With DFT (PBEsol), we obtain for Sc substituting for Mn in hexagonal GeMn3 in P63/mmc, #194 (substitution level 1/18) a substitution energy of 0.21 eV.
With vdW-DF-C09, we obtain for Ni3O8Pt in P-3m1, #164 a cell volume per atom of 9.9 Å³ per atom.
Calculations on the (1 0 0) surface plane of BiCl6CuTl in C2, #5 (10.4 Å thick film) with r2SCAN meta-GGA yield a largest on-site spin moment of 0.576 μB.
With DFT (PBEsol), we obtain for the (0 1 0) surface plane of AsPVW in Pmn21, #31 (5.7 Å thick film) a computed electronic band gap of 0.00 eV.
With MACE-MPA-0 (machine-learned potential), we obtain for the (0001) surface plane of AuBi8Ni3 in R-3, #148 (7.5 Å thick film) (remark: doubtful: the cells may differ in a second way, such as a distortion that only some of them made, so their differences needn't come from the stated change) a surface energy per unit area of 0.55 J/m2.
With TASK, we obtain for a two-dimensional (2D) nanosheet of beryllium selenide an IP of 6.15 eV.
With r2SCAN meta-GGA, we obtain for Zr substituting for Nb (site 2 of 3) in Nb5Cr in Cmmm (10% Zr) an average DOS within approximately ±0.4 eV of the Fermi level of 1.244 states/eV per atom.
Calculations on Br substituting for Te (5-fold site) in Sc3Te4 in Cmmm, #65 (substitution level 1/16) with r2SCAN meta-GGA yield a lattice parameter a of 8.368 Å, a unit-cell parameter b of 11.53 Å, a unit-cell parameter c of 4.122 Å, an average of the 5 shortest interatomic distances from the doping site of 3.019 Å and a relative variation of the volume per atom of -0.520 %.